We ran r2SCAN molecular dynamics on the recoil ejection of Cl from the surface of OH-terminated a-SiO2, reconstructed, then dosed with HCl at 2.8 nm⁻² (kick along the outward normal to the Cl atom, which has no covalent bonds to the surface and lies 0.25 Å below the highest atom, 1.45 nm² cell at 0 K, one trajectory after a recoil of 1.915 eV, the departing fragment being the kicked atoms with any ligands that hung on them, less any that have broken away) (remark: may be off, as the trajectory didn't conserve energy well; a learned potential made the glass) and found that its surface-normal kinetic energy of the escaping fragment at 16.3 fs is 1.65 eV, its surface-normal kinetic energy of the escaping fragment at 34.3 fs is 1.23 eV, its surface-normal kinetic energy of the escaping fragment at 55.3 fs is 0.75 eV, its surface-normal kinetic energy of the escaping fragment at 88.3 fs is 0.31 eV, its surface-normal kinetic energy of the escaping fragment at 119.8 fs is 0.56 eV and its surface-normal kinetic energy of the escaping fragment at 149.8 fs is 0.43 eV.
When the recoil ejection of Hf from the surface of a-HfO2 with 6.7 OH per nm², modified by swapping OH for Br at 3.3 per nm² (kick along the outward normal to the Hf atom, which has 5 Hf-O and 2 Hf-Br bonds to the surface and lies 3.55 Å below the highest atom, 1.19 nm² cell at 0 K, one trajectory after a recoil of 22.43 eV, the departing fragment being the kicked atoms with any ligands that hung on them, less any that have broken away) is calculated with r2SCAN molecular dynamics (remark: may be off, as the trajectory didn't conserve energy well; a learned potential made the glass), the surface-normal kinetic energy of the escaping fragment at 98.22 fs is 5.06 eV, the surface-normal kinetic energy of the escaping fragment at 122.08 fs is 3.64 eV, the surface-normal kinetic energy of the escaping fragment at 154.51 fs is 1.91 eV, the surface-normal kinetic energy of the escaping fragment at 201.05 fs is 0.64 eV, the surface-normal kinetic energy of the escaping fragment at 253.46 fs is 0.96 eV and the surface-normal kinetic energy of the escaping fragment at 296.09 fs is 1.86 eV.